Calculated properties

compound  case  theory  remark  result
clean W(100) surface  one impact of a neutral 15 eV He atom, projectile launched perpendicular to the surface, aimed to miss top-layer tungsten by 1.87 Å and tungsten 1.5 Å deep by 0.60 Å, 0 K substrate, depths taken from the highest host atom, negative above it  r²SCAN molecular dynamics  one trajectory, not a mean  gain in potential energy (at 15.4 fs) 11.39 eV; gain in potential energy (at 18 fs) 6.54 eV; gain in potential energy (at 24.5 fs) 6.59 eV; gain in potential energy (at 30.6 fs) 2.84 eV; gain in potential energy (at 38.5 fs) 0.60 eV; gain in potential energy (at 43.5 fs) 0.50 eV
initially bare Cu(110), then modified (added Cl: 1.4 per nm²)  recoil ejection of Cl from the surface, kick along the outward normal to the Cl atom, which has 2 Cl-Cu bonds to the surface and is outermost, 0.72 nm² cell at 0 K, one trajectory after a recoil of 4.014 eV  r²SCAN molecular dynamics  the fragment may still share charge with the slab where its flight was stopped  gain in potential energy (at 13.04 fs) 0.77 eV; gain in potential energy (at 24.44 fs) 1.59 eV; gain in potential energy (at 40.91 fs) 2.38 eV; gain in potential energy (at 57.68 fs) 2.83 eV; gain in potential energy (at 81.7 fs) 3.11 eV
(100) silicon substrate, originally bare with buckled dimers in a p(2×2) pattern, that has taken up 3.4 × 10¹⁴ HCl/cm²  recoil ejection of SiCl from the surface, 1.18 nm² cell, 0 K, one simulation of a 10.13 eV kick along the outward normal to the whole SiCl unit, which is anchored by 3 Si-Si bonds and whose Si sits 1.95 Å below the top atom  r²SCAN molecular dynamics  -  gain in potential energy (at 111.53 fs) 7.85 eV; gain in potential energy (at 142.33 fs) 8.11 eV
(0001) face of graphite  one impact of a neutral 36 eV Ar atom, normal impact, aim point at in-plane distances of 0.70 and 0.72 Å from two outermost-layer C atoms, sample at 0 K, depths referenced to the topmost host atom, negative outward  r²SCAN molecular dynamics  one trajectory, not a mean  gain in potential energy (at 225.5 fs) 14.87 eV
clean Mo(110) surface  one impact of a neutral 25 eV Ar atom, normal impact, aim point at in-plane distances of 1.56 and 1.68 Å from two outermost-layer Mo atoms, sample at 0 K, depths referenced to the topmost host atom, negative outward  r²SCAN molecular dynamics  one trajectory, not a mean  gain in potential energy (at 493.4 fs) 8.10 eV
fluorinated monoclinic HfO2(-111), with 18.3 F per nm²  one impact of a neutral 25 eV Ar atom, incident along the normal, aimed at a point 0.1 Å from the middle of the widest gap between the top atoms, on a line that passes 1.73 Å from F 1.0 Å above the top and 1.85 Å from F 0.3 Å above the top, slab at 0 K, depths below the host's highest atom, negative above it  r²SCAN molecular dynamics  one trajectory, not a mean  gain in potential energy (at 132.7 fs) 9.41 eV; gain in potential energy (at 174.6 fs) 7.56 eV
restructured model of amorphous Si3N4 containing NH2 and NH  one impact of a neutral 5 eV H atom, normal incidence, impact parameters 1.12 Å to N (4.2 Å deep) and 0.41 Å to Si (5.2 Å deep), slab at 0 K, depth measured from the topmost host atom, positive inward  r²SCAN molecular dynamics  the total energy wasn't well conserved; one trajectory, not a mean; a learned potential made the glass  gain in potential energy (at 12.5 fs) 0.12 eV; gain in potential energy (at 14.6 fs) 0.85 eV; gain in potential energy (at 18.1 fs) 3.72 eV; gain in potential energy (at 23.1 fs) 0.74 eV; gain in potential energy (at 34.5 fs) 1.03 eV; gain in potential energy (at 46.3 fs) 0.65 eV
bare AlN(10-10) slab  recoil ejection of N from the surface, 11.28 eV N recoil perpendicular to and away from the surface, outermost site, 3 N–Al surface bonds, cell area 0.93 nm², 0 K, one run  r²SCAN molecular dynamics  -  gain in potential energy (at 4.4 fs) 1.34 eV; gain in potential energy (at 9.35 fs) 4.27 eV; gain in potential energy (at 14.42 fs) 6.66 eV; gain in potential energy (at 21.83 fs) 7.44 eV; gain in potential energy (at 30.13 fs) 7.94 eV; gain in potential energy (at 39.3 fs) 8.33 eV
clean Al(100) surface  recoil ejection of Al from the surface, kick 25° from the outward normal at a random open azimuth to the Al atom, which has 8 Al-Al bonds to the surface and is outermost, 1.27 nm² cell at 0 K, one trajectory after a recoil of 5.666 eV  r²SCAN molecular dynamics  -  gain in potential energy (at 9.88 fs) 0.36 eV; gain in potential energy (at 18.82 fs) 0.82 eV; gain in potential energy (at 28.19 fs) 1.24 eV; gain in potential energy (at 38.02 fs) 1.66 eV; gain in potential energy (at 50.18 fs) 2.16 eV; gain in potential energy (at 61.33 fs) 2.59 eV
bare α-Al2O3(0001)  recoil ejection of Al from the surface, kick along the outward normal to the Al atom, which has 3 Al-O bonds to the surface and is outermost, 1.37 nm² cell at 0 K, one trajectory after a recoil of 16.96 eV  r²SCAN molecular dynamics  -  gain in potential energy (at 4.94 fs) 1.18 eV; gain in potential energy (at 10.31 fs) 4.85 eV; gain in potential energy (at 15.52 fs) 7.59 eV; gain in potential energy (at 23.02 fs) 10.07 eV; gain in potential energy (at 31.72 fs) 11.93 eV; gain in potential energy (at 40.14 fs) 13.03 eV
clean Pt(111) surface  one impact of a neutral 4 eV Xe atom, incident axis tilted 45° from the surface normal, two top-layer Pt atoms 0.97 and 1.34 Å off axis, slab T = 0 K, depth from the top host atom (+ below, − above)  r²SCAN molecular dynamics  one trajectory, not a mean  gain in potential energy (at 166.8 fs) 1.56 eV; gain in potential energy (at 172.8 fs) 1.52 eV; gain in potential energy (at 244.8 fs) 0.93 eV; gain in potential energy (at 280.8 fs) 0.91 eV; gain in potential energy (at 316.8 fs) 0.73 eV; gain in potential energy (at 388.8 fs) 0.41 eV
H/Ge(111) with one H atop every surface Ge atom  recoil ejection of GeH from the surface, 1.25 nm² cell, 0 K, one simulation of a 7.214 eV kick along the outward normal to the whole GeH unit, which is anchored by 3 Ge-Ge bonds and whose Ge sits 1.55 Å below the top atom  r²SCAN molecular dynamics  -  gain in potential energy (at 167.96 fs) 6.28 eV
Si0.5Ge0.5(100)-(2×1):Cl surface with one Cl bonded to each dimer atom  recoil ejection of GeCl from the surface, kick along the outward normal to the group GeCl as a whole, which has 2 Ge-Ge and 1 Ge-Si bonds to the surface and whose Ge lies 2.05 Å below the highest atom, 1.22 nm² cell at 0 K, one trajectory after a recoil of 7.011 eV  r²SCAN molecular dynamics  -  gain in potential energy (at 15.48 fs) 0.83 eV; gain in potential energy (at 31.81 fs) 2.38 eV; gain in potential energy (at 50.45 fs) 3.50 eV; gain in potential energy (at 76.58 fs) 4.11 eV; gain in potential energy (at 100.43 fs) 4.35 eV; gain in potential energy (at 132.23 fs) 4.83 eV
initially bare TiN(100), then modified (N replaced by 3 F: 1.4 per nm²)  recoil ejection of F from the surface, outermost F atom with 1 F-Ti bond to the surface, 6.491 eV recoil along the outward surface normal, 0.71 nm² cell, 0 K, single trajectory  r²SCAN molecular dynamics  the fragment may still share charge with the slab where its flight was stopped  gain in potential energy (at 6.87 fs) 1.23 eV; gain in potential energy (at 14.75 fs) 2.64 eV; gain in potential energy (at 22.35 fs) 3.50 eV; gain in potential energy (at 32.77 fs) 4.17 eV; gain in potential energy (at 44.36 fs) 4.42 eV
bare Ru(0001)  one impact of a neutral 25 eV Ar atom, incident along the normal, aimed at a point 0.1 Å from the middle of the widest gap between the top atoms, on a line that passes 1.46 Å from Ru at the top and 1.58 Å from Ru at the top, slab at 0 K, depths below the host's highest atom, negative above it  r²SCAN molecular dynamics  one trajectory, not a mean  gain in potential energy (at 35.8 fs) 17.17 eV; gain in potential energy (at 66.7 fs) 15.06 eV; gain in potential energy (at 86.5 fs) 12.45 eV; gain in potential energy (at 103.6 fs) 15.15 eV; gain in potential energy (at 120.1 fs) 16.80 eV; gain in potential energy (at 136.4 fs) 15.03 eV
rearranged form of amorphous SiO2 with F  one impact of a neutral 25 eV Ar atom, incident along the normal, on a line that passes 0.81 Å from F at the top and 1.47 Å from Si 1.3 Å below the top, slab at 0 K, depths below the host's highest atom, negative above it  r²SCAN molecular dynamics  the total energy wasn't well conserved; one trajectory, not a mean; a learned potential made the glass  gain in potential energy (at 1.2 fs) 0.00 eV; gain in potential energy (at 7.1 fs) 0.13 eV; gain in potential energy (at 13.1 fs) 1.67 eV; gain in potential energy (at 19.6 fs) 7.44 eV; gain in potential energy (at 21.1 fs) 8.11 eV; gain in potential energy (at 27.9 fs) 5.06 eV